Computed values

Formula; Symmetry; System; Theory; Remark; Effective mass of electrons [m₀]
Li4PCl; R-3m, rhombohedral; (0001) in-plane biaxial strain of +2%; revPBE+D3(BJ); -; 0.37
rocksalt LiCl; Fm-3m, cubic; at p = 1.5 GPa; GLLB-SC; doubtful; 0.49